| crystal | space group | functional | result |
|---|---|---|---|
| CaAuIn<sub>4</sub> | Cmcm, #63 | r²SCAN | ε<sub>2</sub>^inter(3 eV) 12; ε<sub>2</sub>^inter(5 eV) 3.2 |
| AcTiAsO<sub>2</sub> | Cmcm, #63 | r²SCAN | ε<sub>2</sub>^inter(3 eV) 14; ε<sub>2</sub>^inter(5 eV) 4.8 |
| Zr<sub>3</sub>PdCu<sub>2</sub>Al<sub>3</sub> | P-62m, #189 | r²SCAN | ε<sub>2</sub>^inter(3 eV) 12; ε<sub>2</sub>^inter(5 eV) 9.2 |
| Bi<sub>12</sub>GaO<sub>20</sub> | I23, #197 | r²SCAN | ε<sub>2</sub>^inter(0.5 eV) 1.1; ε<sub>2</sub>^inter(0.75 eV) 0.69; ε<sub>2</sub>^inter(1 eV) 0.20; ε<sub>2</sub>^inter(1.25 eV) 0.77; ε<sub>2</sub>^inter(1.5 eV) 1.0; ε<sub>2</sub>^inter(2 eV) 0.29 |
| CaRhPN | P4/nmm | r²SCAN | ε<sub>2</sub>^inter(3 eV) 5.5; ε<sub>2</sub>^inter(5 eV) 7.4 |
| RuBiAsO | P4/nmm, #129 | r²SCAN | ε<sub>2</sub>^inter(3 eV) 9.4; ε<sub>2</sub>^inter(5 eV) 14 |
| Ba<sub>2</sub>Zn<sub>3</sub>In<sub>4</sub>Al | P-4m2, #115 | r²SCAN | ε<sub>2</sub>^inter(3 eV) 15; ε<sub>2</sub>^inter(5 eV) 4.6 |
| ScTiRu<sub>2</sub> | P4/mmm, #123 | r²SCAN | ε<sub>2</sub>^inter(0.5 eV) 22; ε<sub>2</sub>^inter(0.75 eV) 15; ε<sub>2</sub>^inter(1 eV) 4.4; ε<sub>2</sub>^inter(1.25 eV) 4.3; ε<sub>2</sub>^inter(1.5 eV) 11; ε<sub>2</sub>^inter(2 eV) 29 |
| Ti<sub>2</sub>TaCo<sub>3</sub> | P4/mmm, #123 | r²SCAN | ε<sub>2</sub>^inter(3 eV) 25; ε<sub>2</sub>^inter(5 eV) 10 |
| Nb<sub>4</sub>AuC<sub>2</sub>Sb | P-6m2, #187 | r²SCAN | ε<sub>2</sub>^inter(3 eV) 19; ε<sub>2</sub>^inter(5 eV) 11 |
| Y<sub>2</sub>CBi | R-3m, #166 | r²SCAN | ε<sub>2</sub>^inter(3 eV) 7.1; ε<sub>2</sub>^inter(5 eV) 8.2 |
| ScFeCo2C | P4/mmm | r²SCAN | ε<sub>2</sub>^inter(3 eV) 16; ε<sub>2</sub>^inter(5 eV) 8.1 |